When BGaO₂S (Ima2) (+3.6% shear strain between [010] and [001]) is calculated with DFT (PBEsol) (remark: doubtful), the harmonic average of the effective mass of holes over crystal directions is 2.820 mₑ.
We ran GLLB-SC on rhombohedral AlBiO₃ (R3c) (remark: doubtful: the k-points may have missed a band edge, or a crossing of bands) and found that its harmonic average of the effective mass of holes over crystal directions is 1.892 mₑ.
When Zr3PtS8 (R-3m) (-3% biaxial strain in the (11-20) plane) is calculated with GFN1-xTB (tight binding), the harmonic average of the effective mass of holes over crystal directions is 1.012 mₑ.
We ran optB86b-vdW on Hf₂N₂O (I4/mmm) (remark: doubtful) and found that its harmonic average of the effective mass of holes over crystal directions is 0.599 mₑ.
We ran PW91 on lithium tantalum niobium oxide (Li₂TaNbO₆) (R3̄) (-2% uniaxial strain along [1-100]) (remark: doubtful) and found that its harmonic average of the effective mass of holes over crystal directions is 1.742 mₑ.
When a sheet of ordered GaSe₀.₇₅S₀.₂₅ is calculated with PBE+D3(BJ), the harmonic average of the effective mass of holes over crystal directions is 2.950 mₑ.
When Pb2ZrTiO6 (Fm-3m) is calculated with DFT (PBEsol), the harmonic average of the effective mass of holes over crystal directions is 0.430 mₑ.
When zirconium tin selenide (ZrSnSe₄) (I4̄) is calculated with r2SCAN+rVV10 (remark: doubtful), the harmonic average of the effective mass of holes over crystal directions is 0.684 mₑ.
When In4GaAlP6 (Cm) (-3% uniaxial strain along [100]) is calculated with r2SCAN meta-GGA, the harmonic average of the effective mass of holes over crystal directions is 0.238 mₑ.
We ran DFT (PBEsol) on Ag₂Al₂S₃Se (C2) (+3% biaxial strain in the (001) plane, other dimensions held) and found that its harmonic average of the effective mass of holes over crystal directions is 0.537 mₑ, its E_strain is 17.14 meV atom⁻¹ and its avg. in-plane stress (+ = tension) is 4.079 GPa.
We ran r2SCAN meta-GGA on Pb₅S₂Se₂Te (I4̄m2) and found that its harmonic average of the effective mass of holes over crystal directions is 0.307 mₑ.
We ran DFT (PBEsol) on GeO₈Si₂Sn (Imm2) (+1.5% uniaxial strain along [010]) and found that its harmonic average of the effective mass of holes over crystal directions is 1.371 mₑ, its E_strain is 2.476 meV atom⁻¹ and its applied uniaxial stress (σ > 0 for tension) is 5.895 GPa.
When hafnium zirconium titanium oxide (Hf₂ZrTiO₈) (P4̄2m) is calculated with DFT (PBEsol) (remark: doubtful), the harmonic average of the effective mass of holes over crystal directions is 2.281 mₑ.
When lanthanum yttrium oxide (LaYO₃) (P3m1) (-1.2% biaxial strain in the (0001) plane) is calculated with PW91 (remark: doubtful), the harmonic average of the effective mass of holes over crystal directions is 1.183 mₑ.
When O₂SeY₂ (P3̄m1) (-1% uniaxial strain along [0001]) is calculated with DFT (PBE), the harmonic average of the effective mass of holes over crystal directions is 0.679 mₑ, the E_strain is 0.887 meV atom⁻¹ and the applied uniaxial stress (σ > 0 for tension) is -1.544 GPa.
We ran r2SCAN meta-GGA on PbSeSn₂Te₂ (P3m1) and found that its harmonic average of the effective mass of holes over crystal directions is 0.077 mₑ.
When Ge₂SbScTe₅ (P3m1) (-1.5% biaxial strain in the (0001) plane) is calculated with rev-vdW-DF2, the harmonic average of the effective mass of holes over crystal directions is 0.126 mₑ, the E_strain is 3.559 meV atom⁻¹ and the avg. in-plane stress (+ = tension) is -1.294 GPa.
We ran GFN1-xTB (tight binding) on BN (Fmm2) (-3% uniaxial strain along [010], other dimensions held) (remark: doubtful) and found that its harmonic average of the effective mass of holes over crystal directions is 1.373 mₑ.
When MoSeTe₃W (P3̄m1) is calculated with RPBE, the harmonic average of the effective mass of holes over crystal directions is 0.969 mₑ.
We ran DFT-LDA on ordered PbS₀.₅Se₀.₅ (Amm2) and found that its harmonic average of the effective mass of holes over crystal directions is 0.243 mₑ.
We ran DFT (PBE) on GeO₈Zr₃ (C2/m) and found that its harmonic average of the effective mass of holes over crystal directions is 2.103 mₑ, its polycrystalline shear modulus in the Voigt-Reuss-Hill approximation is 95.42 GPa, its E_VRH is 245.8 GPa, its isotropic Poisson ratio (VRH) is 0.288 and its longitudinal wave velocity of the polycrystalline aggregate is 7.728 km/s.
We ran DFT-LDA on YScInN3 (P3m1) (-2% uniaxial strain along [0001]) and found that its harmonic average of the effective mass of holes over crystal directions is 0.562 mₑ.
When ordered Sn₀.₂Si₀.₈C (R3m) (+0.75% shear strain between [1-100] and [0001]) is calculated with DFT (PBE), the harmonic average of the effective mass of holes over crystal directions is 0.611 mₑ, the E_strain is 0.257 meV atom⁻¹ and the shear stress component is 0.930 GPa.
We ran GFN1-xTB (tight binding) on W4S5Se3 (Cm) (-0.5% uniaxial strain along [001]) and found that its harmonic average of the effective mass of holes over crystal directions is 1.349 mₑ.
When ordered AlP₀.₃₇₅As₀.₆₂₅ (Pm) is calculated with DFT (PBEsol), the harmonic average of the effective mass of holes over crystal directions is 0.285 mₑ, the polycrystalline shear modulus in the Voigt-Reuss-Hill approximation is 41.67 GPa, the E_VRH is 106.0 GPa, the isotropic Poisson ratio (VRH) is 0.272 and the estimated Vickers hardness (empirical correlation) is 6.292 GPa.
When a sheet of GeSb₄SnTe₈ is calculated with DFT (PBE), the harmonic average of the effective mass of holes over crystal directions is 0.412 mₑ.
We ran DFT (PBEsol) on ordered Cd₀.₇₅Zn₀.₂₅S (Cm) (-2.4% uniaxial strain along [100]) and found that its harmonic average of the effective mass of holes over crystal directions is 0.370 mₑ, its E_strain is 2.563 meV atom⁻¹ and its applied uniaxial stress (σ > 0 for tension) is -1.387 GPa.
We ran DFT (PBE) on lithium silver bromide (Li₄AgBr₅) (R3̄m) and found that its harmonic average of the effective mass of holes over crystal directions is 1.458 mₑ.
We ran DFT (PBE) on scandium indium aluminum oxide (ScIn₂AlO₆) (Cm) (remark: doubtful) and found that its harmonic average of the effective mass of holes over crystal directions is 2.945 mₑ.
We ran DFT (PBE) on GaNO₄ (I4̄) (remark: doubtful) and found that its harmonic average of the effective mass of holes over crystal directions is 2.924 mₑ.
When GeO₆SnZn₂ (R3) is calculated with DFT (PBE) (remark: doubtful), the harmonic average of the effective mass of holes over crystal directions is 2.436 mₑ.
When H₃ILi₄O₃ (P2₁/m) is calculated with DFT (PBE) (remark: doubtful), the harmonic average of the effective mass of holes over crystal directions is 1.972 mₑ.